Simulation summary

V6AlSb in P-6m2, at 7.5 GPa / DFT-PBE / density of states N(E) averaged over approximately E_F ± 0.2 eV: 1.188 states/eV per atom